Calculated properties

| Formula | Symmetry | Case | experiment | Method | Result |
|---|---|---|---|---|---|
| Zn2P2O7 | C2/c | temperature: 300 | - | Boltzmann equation in PET-MAD, on a structure that the potential relaxed and DFT didn't | share of the lattice thermal conductivity that is tunnelling between modes at 300 K by the Boltzmann equation in a learned potential 25.00 %; share of the heat-carrying phonons' scattering that is by four-phonon collisions at 300 K by the Boltzmann equation in a learned potential 12.0 %; free path beyond which half of the heat is carried at 300 K by the Boltzmann equation in a learned potential 29.9 nm; lattice thermal conductivity along a at 300 K by the Boltzmann equation in a learned potential 2.13 W/(m K); lattice thermal conductivity along b at 300 K by the Boltzmann equation in a learned potential 2.49 W/(m K); lattice thermal conductivity along c at 300 K by the Boltzmann equation in a learned potential 2.82 W/(m K) |
| LiYAlVN4 | I-4 | - | - | HSE06 | calculated least direct gap 3.62 eV; calculated band gap with spin-orbit coupling 3.43 eV |
| GeS | R-3m | - | GeS (B16, Pnma): band gap = 1.77 eV | HSE06 | calculated band gap 0.40 eV |
| PbZrSi2Se6 | P312 | - | - | HSE06 | calculated band gap 1.93 eV |
| ordered W0.25Mo0.75S2 | Pmmn | - | - | HSE06+D3 | calculated band gap 1.24 eV |
| ReB | P-6m2 | - | - | PBEsol | net moment 0.00 μB/atom |
| Cs3NaAg2Si3Te9 | P213 | - | - | r2SCAN+rVV10 | volume 38.6 Å³/atom |
| Mg3B4O | P-3m1 | spin-orbit: if heavy | - | r2SCAN | logarithmic mean energy of the phonons that couple in r2SCAN, with any correction for spin-orbit coupling 61.8 meV; London penetration depth without defects in r2SCAN, with any correction for spin-orbit coupling 52 nm; coherence length without defects in r2SCAN, with any correction for spin-orbit coupling 45 nm; spread of the superconducting gap over the Fermi surface in r2SCAN, with any correction for spin-orbit coupling 164 %; product of λ and the phonons' mean square energy in r2SCAN, with any correction for spin-orbit coupling 2933 meV² |